Fe2GeS4 [P-42m, no. 111] by HSE06 → computed electronic band gap 1.83 eV; vs lab value: Fe2GeS4 (Pnma): band gap 1.36 eV (direct)